Simulation summary

Ir₂PtNiAl₄ [P4mm, No. 99], neutral Al vacancy (next to 6 Al, 4 Ir and 4 Pt), 32-atom cell by HSE -> density of states within about 0.4 eV of the Fermi level 0.246 states/eV per atom
RbKMgH₄ [I4mm, No. 107], neutral Rb-on-K antisite defect, 63-atom cell by r²SCAN -> mean outward shift of the defect site's first shell of neighbours 0.032 Å, largest shift of a host atom 0.056 Å
Co₄AgAl₅ [P4/mmm, No. 123] by DFT-LDA -> density of states within about 0.2 eV of the Fermi level 0.504 states/eV per atom
NbW₃Mo₆(010) [P2₁/m, No. 11], 6.7 Å film by HSE -> density of states within about 0.2 eV of the Fermi level 0.690 states/eV per atom
β-CsBiS2 [P21/c], neutral S vacancy (6-fold site), 32-atom cell by DD-PBE0 -> calculated widest gap near the Fermi level 1.806 eV, calculated gap between filled and empty levels 1.806 eV [experiment: undoped CsBiS2 (β, CsSbS2 type, P21/c): band gap = 1.43 eV]
MnPtCu2 [I4/mmm], (100) surface, 3.7 Å film by HSE (remark: doubtful: it includes the strain energy of another functional's geometry) -> surface energy 1.54 J/m2
La₄Ge₃ [I4̄3d, No. 220], neutral interstitial H atom, 28-atom cell by GGA-PBEsol (remark: doubtful) -> density of states within about 0.4 eV of the Fermi level 0.654 states/eV per atom
Nb3Si2 [P4/mbm] by DFT-LDA -> density of states within about 0.4 eV of the Fermi level 0.601 states/eV per atom
HfPdNiAl(112̄0) [P6₃mc, No. 186], 10.4 Å film by GAM -> work function 4.22 eV
SnZnCrSe4 [Imma] by HSE -> density of states within about 0.4 eV of the Fermi level 0.244 states/eV per atom
Y₃CoTe [P2₁/m, No. 11] by vdW-DF2 -> density of states within about 0.2 eV of the Fermi level 0.800 states/eV per atom
Ag2SnAsSe4 [P1] by r²SCAN -> lattice constant a 4.142 Å, lattice constant b 6.867 Å, lattice constant c 6.966 Å